DFT results

Formula  Space group  System  Theory  Remark  Result
Pb4MgS2Se3  R-3m, No. 166  -  optB88-vdW  -  conduction-band effective mass 0.24 mₑ
ZrSn2PtSe8  P2/m, No. 10  pressure: 4 GPa  HSE12  -  calculated lowest direct bandgap 1.097 eV
C8H6Se2  P21/c  -  GLLB-SC  doubtful  conduction-band effective mass 2.79 mₑ
C2H6Cl5SeTa  Cmc2_1, No. 36  -  HSE06+D3  -  calculated energy gap 3.32 eV
SrHfTeO6  P312  on the lattice of SrPtTeO6  r²SCAN  -  bulk modulus K 117 GPa
KrF3  P2_1/c, No. 14  -  rVV10  -  lowest zone-center optical phonon frequency (negative if imaginary) 32.63 1/cm
NbVN2  P-6m2, No. 187  -  r²SCAN  -  volume per atom 9.8 Å³ per atom
V2MoSe6  P1, No. 1  Cm ordered phase  r2SCAN+D3(BJ)  -  D_calc 6.122 g cm⁻³; mean nearest-neighbour (NN) spacing 2.446 Å
orthorhombic MnAl6  -  -  PBEsol  -  density of states N(E) averaged over approximately EF ± 0.4 eV 0.342 states/eV per atom
Mn5C2  C2/c, No. 15  -  BLYP  -  density of states N(E) averaged over approximately EF ± 0.4 eV 1.161 states/eV per atom
LuGeSi  Cmcm  -  HSE06  -  calculated energy gap 0.00 eV
TaPt2  Fd-3m  -  OFR2  -  density of states N(E) averaged over approximately EF ± 0.2 eV 0.991 states/eV per atom